Calculated properties

vdW-DF-C09 gives Ti$_4$LaPb$_2$NaO$_{12}$ [P-42m, No. 111] (remark: doubtful: it includes the strain energy of another functional's geometry) a formation energy per atom of -3.08 eV per atom.

LDA predicts that Ga$_2$SbF [P-6m2, No. 187] (remark: doubtful: it includes the strain energy of another functional's geometry) has a formation energy per atom of -0.59 eV per atom.

PBE+D3(BJ) gives LaAu$_3$ [P4/mmm, No. 123] (remark: doubtful: it includes the strain energy of another functional's geometry) a formation energy per atom of -0.47 eV per atom.

r2SCAN predicts that WNbS$_4$ [P-6m2, No. 187] (remark: doubtful: it includes the strain energy of another functional's geometry) has a formation energy per atom of -1.01 eV per atom.

PBEsol gives FePtNi2 [P2/m] a formation energy per atom of -0.08 eV per atom.

r2SCAN+D3(BJ) gives Cu6GaSn [Pmm2] (remark: doubtful: it includes the strain energy of another functional's geometry) a formation energy per atom of -0.04 eV per atom.

PBE+U predicts that VNiCuF$_6$ [P4$_2$nm, No. 102] has a formation energy per atom of -2.44 eV per atom.

LDA predicts that HgZnSe2 [P63mc] has a formation energy per atom of -0.41 eV per atom.